HfZrO4 (Pc), C on O's site next to Ta on Hf's site, polar orthorhombic phase, Hf and Zr in alternate (001) planes, charge 0, spin 1/2, on the O site with 2 Hf and 1 Zr at a mean 2.11 Å, about C1 symmetry, nucleus: Ta with 1 C at 1.97 Å and 6 O at 2.04 to 2.26 Å, part of the defect, 1.97 Å from the atom with the most spin
functional: HSE
remark: transition-metal guests' couplings missed their lab check; this charge is never the stable one; much of the isotropic part may be the PAW potential's error; the PAW potential made test molecules' isotropic parts too large; the orbital term is left out, and may be large; the isotropic part lacks core polarization; in a test radical the isotropic part was over 25% off the all-electron value
isotropic hyperfine coupling constant of ¹⁸¹Ta: -77.2 MHz

an extra Ti atom in amorphous W39Si23N38, relaxed from the largest voids, mean over sites
functional: RPBE on r²SCAN geometries
remark: the same calculation in r2SCAN missed its lab check; a learned potential made the glass; an estimate, as the glass settled further at some sites; the glass settled further at some sites; single hops understate the barrier to diffusion
saddle-point energy of the lowest-barrier hop relative to bulk Ti: 0.26 eV

A-La2O3, tin atom occupying a lanthanum lattice site (Sn_{La}), μ_tot(q = -1) = 0 μB, μ_tot(q = -2) = 1 μB, q = -1 in a metastable atomic configuration
functional: HSE
remark: one charge is never the lowest (negative U)
ΔQ (-1/-2): 9.47 amu^½ Å
maximum atomic displacement between charge states -1 and -2: 0.61 angstrom

C-doped GaP (F-43m, 6.25% of Ga sites substituted, 1.5×10²¹ cm⁻³), periodic neutral impurities, r2SCAN lattice of the undoped host, spin-orbit coupling neglected
functional: LAK on r²SCAN geometries
remark: not checked against measurements
computed average minority-spin in-gap impurity band energy relative to the VBM: 1.89 eV
computed minority-spin in-gap impurity band minimum (energy above the VBM): 1.38 eV
computed top of the minority-spin in-gap impurity band relative to the VBM: 2.04 eV
percentage occupancy of the spin-down (minority) impurity band in the gap: 17 %
C contribution to the minority-spin impurity band in the band gap: 18 %
percentage of the dopant-induced minority-spin band in the gap residing on the atoms next to carbon: 34 %

4H polytype of SiC (P6₃mc) with manganese substituted for 6.25% of its silicon atoms (3.0×10²¹ dopants per cm³), charge-neutral periodic doping, quasicubic site bonded to 4 carbon atoms, cell fixed to the undoped r2SCAN lattice, dopant site symmetry 3m, no spin-orbit interaction
functional: HSE06 on r²SCAN geometries
remark: not checked against measurements; another form is close in energy, and other methods may prefer it
mean energy of the second-lowest minority-spin Mn d level in the conduction band above the valence band edge: 5.81 eV
lower band edge of the second-lowest Mn d minority-spin level in the CB above the VB edge: 5.67 eV
upper edge of the second-lowest spin-minority Mn d level lying in the CB, above E_VBM: 6.05 eV
filling fraction of the second-lowest Mn d level in the conduction band for the minority spin: 0.0 %
share of the second-lowest minority-spin Mn d level in the conduction band residing on Mn: 33 %

a-In–Ga–Zn–O with cation ratio In:Ga:Zn = 10:1:1, In atom (bonded to 6 O; 3.81 Å from the defect) at an O vacancy (charge +2; the missing O was bonded to 2 In and 1 Zn; nearest metals Zn at 1.9 Å, In at 2.2 Å, In at 2.3 Å, In at 3.2 Å and In at 3.5 Å)
functional: HSE06 on r²SCAN geometries
remark: such values missed their lab check, which had only other elements; a learned potential made the glass
C_Q(¹¹⁵In): 210 MHz

P substituting for Mo at the coincidence interface of tetragonal MoSi2(110) with Ru(0001), substituting on the most open Mo site, one solute atom per 1.24 nm², matched at 7:19 surface cells, rotated by 4.2°, Ru strained by 1.6% and 1.3%
functional: r²SCAN
remark: not checked against measurements; an idealized interface, with no sites tried inside the Ru
E_seg vs. substitutional solute in bulk MoSi2 (E_seg < 0: segregation favored): -3.42 eV

3C-SiC (F-43m), boron-nitrogen pair (B_{C}–N_{C}), 3C polytype, charge +1, spin 1/2, about Cs symmetry, nucleus: B with 4 Si at 1.91 to 1.98 Å, part of the defect and with the most spin
functional: HSE
remark: in a test radical the isotropic part was over 25% off the all-electron value
isotropic ¹¹B hyperfine coupling constant: 7.27 MHz
axial part b of the boron-11 hyperfine tensor (where A∥ = a + 2b): 23.1 MHz

amorphous Al2O3 on bixbyite In2O3(001), O atom (bonded to 4 Al at 1.85 to 2.11 Å; 4.6 Å from the defect's centre; 5.1 Å into the amorphous Al2O3 from the interface) at an O vacancy (charge 0; 1.9 Å into the amorphous Al2O3 from the interface) in a stack
functional: HSE06 ΔSCF
remark: atoms' shifts narrowly missed their lab check; one small model of the interface
XPS binding-energy shift of O 1s from the same atom's defect-free value: 0.89 eV

wurtzite AlN (P63mc), Mg on Al's site next to a vacancy of Al, charge 0, spin 1, about Cs symmetry, nucleus: N with 3 Al at 1.88 to 1.90 Å, 3.56 Å from the atom with the most spin, mean of 2 alike
functional: HSE
remark: the ground state is unsure; may be spin-contaminated
PAW-sphere p spin population of the atom: 0.523 electrons

amorphous In-Ga-Zn oxide (In:Ga:Zn = 1:1:2), Zn atom (bonded to 4 O at 1.89 to 2.00 Å), defect-free, quenched sample 8
functional: HSE06 on r²SCAN geometries
remark: such values missed their lab check; a learned potential made the glass
electric quadrupole interaction constant C_Q(⁶⁷Zn): -18.7 MHz

α-Al2O3 (R-3c), Ca on Al's site next to Si on Al's site, charge 0, atom: O with 1 Si at 1.83 Å, 2 Al at 1.84 to 1.90 Å and 1 Ca at 2.33 Å, 1.8 Å from the defect
functional: r²SCAN ΔSCF
remark: such values missed their lab check
O 1s XPS chemical shift relative to the defect-free host: -0.05 eV
initial-state component of the oxygen 1s XPS chemical shift, referenced to the defect-free host: 0.03 eV
core-hole screening component of the oxygen 1s XPS chemical shift vs. the defect-free crystal: -0.08 eV

interstitial H in amorphous In2O3 (in cells of 150 atoms), realization no. 3 of the 150-atom cell
functional: r²SCAN
remark: a learned potential made the glass; not checked against measurements; the RPA puts such levels lower in energy; the trap may ionise in a larger cell
E_CBM − ε(+1/-1), each charge state in its own ground-state site: -1.61 eV

the aqueous oxidation of the Si-H bond of SiH2(SiH3)-H (a cluster model of silicon) by H2SO5, 3 further explicit waters, etchant at 1 mol/L, its parts already together, one-step oxidation
functional: ωB97M-V/SMD//B3LYP-D4
remark: this method missed its lab check; B3LYP-D4 and ωB97M-V disagree, so the saddle may be misplaced; probably too high, as this functional overestimates saddles with a long O-O bond
overall free-energy barrier ΔG‡ (25 °C, largest climb from the reactants or any earlier minimum): 143.1 kJ mol⁻¹
per-bond log10 TST rate (rate in s⁻¹) for 1 M preassociated etchant at T = 25 °C: -12.3

OH-treated Si dangling bond (N3 back-bonded) near the Si3N4/Al0.25Ga0.75N interface on the polar faces, interface 2 between Al0.25Ga0.75N (N face, (000-1)) and amorphous Si3N4, 1.0 Å into the Si3N4
functional: r²SCAN
remark: one site in one model; the site was built around H, so may be tight; a lower structure may be missing; not checked against measurements
binding energy (positive if bound) relative to a free OH radical, charge 0 before and after: 5.65 eV
binding energy relative to the gas-phase OH radical (positive when bound), Fermi energy at the VBM of Al0.25Ga0.75N: 3.11 eV
E_b relative to an isolated OH radical (positive if bound), E_F at midgap of Al0.25Ga0.75N: 4.56 eV
E_bind (> 0 for bound) with respect to free OH•, E_F at CBM(Al0.25Ga0.75N): 5.65 eV

amorphous In-Ga-O with In:Ga = 1:5, Ga atom (with a share of the trapped electrons; neighbours O at 1.88 and 1.92 Å; H at 1.84 Å; nearest metal In at 2.62 Å; 1.84 Å from the defect) at an O vacancy holding one H (charge -1; as H on metal; the missing O was bonded to 3 Ga; nearest metals Ga at 1.9 Å, Ga at 2.1 Å, Ga at 2.2 Å, Ga at 3.2 Å and Ga at 3.3 Å)
functional: r²SCAN
remark: not checked against measurements; a learned potential made the glass; metals trap two of the electrons, and in HSE06 such forms are almost never as stable as charge +1; without the cell's charged background, about 0.2 eV higher per unit of positive charge; with the core hole its sign may differ
ΔE_B(Ga 1s, initial state) with respect to the pristine-film Ga average: -0.01 eV
defect-induced initial-state shift in the Ga 1s binding energy of the same atom: -0.09 eV

β-Si3N4(0001) with 6.0 NH2 and 6.0 NH per nm², band of the rock of CH3 bonded to N (the lower in wavenumber of 2 such; 2 modes per cell) at the reacting site before the step N-Hf(NH2)(NEtMe)2* + NH3 → N-Hf(NH2)2(NEtMe)* + HNEtMe (earlier: Hf(NEtMe)4 binds at N-H and loses NEtMe as HNEtMe, then NH3 replaces the grafted group's NEtMe with NH2, releasing HNEtMe), 1.5 nm² cell
functional: rev-vdW-DF2
remark: such values missed their lab check in r2SCAN+rVV10
intensity-weighted harmonic frequency ΣI_iω_i/ΣI_i: 1086 cm⁻¹

a-In–Ga–Zn–O with cation ratio In:Ga:Zn = 4:1:1, O atom (bonded to 3 In; 2.88 Å from the defect) at interstitial H (charge +1; as a hydroxyl; nearest metals In at 2.5 Å, Zn at 2.5 Å, In at 2.6 Å, In at 2.8 Å and In at 3.0 Å)
functional: HSE06 on r²SCAN geometries
remark: such values missed their lab check; a learned potential made the glass
C_Q (e²qQ/h) of ¹⁷O: 5.92 MHz

gas-phase ligand-exchange reaction WH3Br2 + AlH3 → WH4Br + AlH2Br
functional: collision-limit rate theory on ωB97M-V//ωB97X-D3(BJ)
remark: not checked against measurements; no saddle was found, and the real rate may be far lower; the pair may be trapped as a complex; strong spin-orbit coupling is left out
log10 of an upper limit on the rate constant (cm³ molecule⁻¹ s⁻¹) at 100 °C in the high-pressure limit: -9.4
log10 of an upper limit on the rate constant (cm³ molecule⁻¹ s⁻¹) at 200 °C in the high-pressure limit: -9.3
log10 of an upper limit on the rate constant (cm³ molecule⁻¹ s⁻¹) at 300 °C in the high-pressure limit: -9.3
log10 of an upper limit on the rate constant (cm³ molecule⁻¹ s⁻¹) at 400 °C in the high-pressure limit: -9.3

Si(100)-(2×1) with NH2- and H-capped dimer ends, the NH2 ends all on one side of the row, recoil ejection of Si from the surface, Si given momentum along the outward surface normal, 4 Si-Si bonds to the rest of the surface, Δz = 3.49 Å below the highest atom, 1.18 nm² cell, 0 K
functional: r²SCAN
mean d_Si-Si to the surface prior to the kick: 2.37 angstrom

surface reaction Rh(CH2CHCH2)(CO)_ads → Rh(CO)_ads + CH2CHCH2_ads over Rh(100)
functional: harmonic transition-state theory on r²SCAN+rVV10//rev-vdW-DF2
remark: the same calculation in rev-vdW-DF2 missed its lab check on barriers
log₁₀ of the forward rate constant k_f (s⁻¹) at 200 °C: 10.5
log₁₀ of the forward rate constant k_f (s⁻¹) at 300 °C: 10.9
log₁₀ of the forward rate constant k_f (s⁻¹) at 400 °C: 11.2
log10 of the site-normalized backward rate constant in s⁻¹ at unit coverages, 300 °C: 10.9

thermal ALD of MoSi2 on the Si-terminated MoSi2(112) surface of the tetragonal phase, with Mo(N(CH3)2)4 as the first and SiH3N(CH3)2 as the second reactant, doses: 10 Pa for 2 s then 100 Pa for 10 s, with 5 s purges
functional: a mean-field microkinetic model on rev-vdW-DF2 (worse than guessing on published processes)
remark: this model missed its lab check; growth from the precursor alone may be false; the model has no sink for the precursor's carbon, so any that stays limits growth; saturation is unsure, as dense layers rebuild the surface; unlimited, CVD-like growth from an endless supply of gas, with solid Mo2C favoured
net growth per cycle (GPC) of Mo at 400 °C: 8800 atoms/nm²
net growth per cycle (GPC) of Si at 400 °C: 18000 atoms/nm²

Si(OH)3-NHSiH3 cluster (model of silicon nitride) at the second transition state of aqueous Si-N cleavage by F⁻, 4 further explicit waters, etchant at 1 mol/L, associative path; at this point: H transfer
functional: B3LYP-D4/C-PCM
Si–N distance to the leaving group: 1.904 angstrom
magnitude of the imaginary vibrational frequency: 1028 cm⁻¹

a-In–Ga–Zn–O with cation ratio In:Ga:Zn = 3:2:1, Ga atom (bonded to 4 O; 3.48 Å from the defect) at an O vacancy holding one H (charge -1; as H on metal; the missing O was bonded to 1 In, 2 Ga and 1 Zn; nearest metals Ga at 1.8 Å, Ga at 2.2 Å, In at 2.5 Å, Ga at 3.0 Å and Zn at 3.2 Å)
functional: HSE06 on r²SCAN geometries
remark: such values missed their lab check; a learned potential made the glass; it may ionize in a larger cell; metals trap two of the electrons, and in HSE06 such forms are almost never as stable as charge +1; includes a lasting rearrangement of the glass
⁷¹Ga NMR quadrupolar coupling parameter C_Q: -12.2 MHz

unsupported 6-cation-layer slab model of the rutile (P42/mnm) TiO2 (110) surface, p(2×1), clean surfaces, 1 Y on Ti sites plus 1 H interstitial per 38 Å², dopants one cation layer below the surface
functional: r²SCAN+rVV10
remark: not checked against measurements
average ECN of Y: 5.6
average bond length around yttrium: 2.174 angstrom
average Bader charge on the yttrium atoms: 2.23 e
min. Y–H dist.: 2.53 angstrom
mean bond-vector change far from the dopant atoms: 0.01 angstrom

tetragonal (P4mm) BaTiO3(001) sandwiched between short-circuited Pt(001) electrodes, 17 cation planes, TiO2-terminated, fcc Pt strained to the film, abrupt single-domain model, Sn in place of all the outermost cations at the top interface, polarized toward the top interface, planes counted from the interface the polarization points away from
functional: r²SCAN+rVV10
remark: not checked against measurements
out-of-plane polar cation–anion displacement in cation layer 7: 0.18 angstrom
out-of-plane polar cation–anion displacement in cation layer 8: 0.18 angstrom
out-of-plane polar cation–anion displacement in cation layer 9: 0.18 angstrom
out-of-plane polar cation–anion displacement in cation layer 10: 0.18 angstrom
out-of-plane polar cation–anion displacement in cation layer 11: 0.18 angstrom
out-of-plane polar cation–anion displacement in cation layer 12: 0.18 angstrom

monoclinic ZrO2, fluorine-nitrogen pair (F_{O}–N_{O}), charge -1, spin 1/2, on the O site with 4 Zr at a mean 2.21 Å and the O site with 3 Zr at a mean 2.09 Å, about C1 symmetry, nucleus: Zr with 6 O at 2.10 to 2.30 Å and 1 F at 2.18 Å, with the most spin
functional: HSE
remark: hardly checked against measurements for such a metal; much of the isotropic part may be the PAW potential's error; the isotropic part is numerically unsure by about 3 MHz; the orbital term is left out, and may be large; the isotropic part lacks core polarization
zirconium-91 principal hyperfine coupling (smallest in magnitude): 30.9 MHz
zirconium-91 principal hyperfine coupling (intermediate in magnitude): 57.1 MHz
A(⁹¹Zr) principal value (largest in magnitude): 68.9 MHz

solid In(C9H16NO2)3 (C9H16NO2 has SMILES CCOCCN=C(C)C=C(C)[O-]), hypothetical molecular crystal isostructural with its gallium counterpart, space group P21/c, 4 formula units per primitive cell
functional: r²SCAN-D4//rev-vdW-DF2
remark: the same calculation in rev-vdW-DF2 missed its lab check on differences between like compounds
static energy of sublimation ΔE_sub, phonons and molecular vibrations excluded: 153.9 kJ mol⁻¹
ΔH_sub(298 K) estimated as ΔE_static − 2RT: 149.0 kJ mol⁻¹
D4 dispersion contribution to the static sublimation energy: 104.5 kJ mol⁻¹

amorphous Ga-Zn-O with Ga:Zn = 1:2, Zn atom (bonded to 4 O; 3.86 Å from the defect) at interstitial H (charge +1; as a hydroxyl; nearest metals Zn at 2.4 Å, Ga at 2.4 Å, Zn at 2.5 Å, Zn at 2.7 Å and Ga at 2.9 Å)
functional: LAK on r²SCAN geometries
remark: such values missed their lab check; a learned potential made the glass; the sign means little, as η is near 1
electric quadrupole interaction constant C_Q(⁶⁷Zn): 18.2 MHz

fluorinated bixbyite Y2O3(111) surface with 3.1 bridging F/nm², etch step *YF + *O + HF(g) + HF(g) → *YF-F + *O-H + HF(g) (HF splitting its H-F bond over YF and O, with a second HF as the proton's relay), at a site with one Y that starts bonded to O at 2.21, O at 2.27, O at 2.30, O at 2.32, O at 2.34 and F at 2.40 Å, 1.94 nm² cell
functional: HSE06-D3(BJ)//r²SCAN+rVV10
remark: not checked against measurements; no saddle was found
effective activation energy E_a,eff (largest rise from any state to any subsequent state, desorption included): 0.73 eV

C (Fd-3m), iridium on a lattice site (Ir_{C}), charge 0, spin 1/2, about C3v symmetry, nucleus: C with 4 C at 1.51 to 1.55 Å, 3.83 Å from the atom with the most spin, mean of 3 alike
functional: PBEsol on HSE06 geometries
isotropic ¹³C hyperfine coupling constant: 36.8 MHz
anisotropic ¹³C HFC A_aniso (A∥ = A_iso + 2A_aniso): 2.74 MHz
spin-up minus spin-down electron count in the atom's Voronoi cell: 0.026 electrons

3C polytype of SiC (F-43m) with vanadium substituting for 3.12% of the silicon at a dopant density of 1.5×10²¹ cm⁻³, ordered neutral dopants, r2SCAN lattice parameters of the pristine host, site symmetry -42m
functional: r²SCAN
remark: not checked against measurements; another form is close in energy, and other methods may prefer it
computed shift in band-gap energy when only the dopants' lattice strain is included: 0.004 eV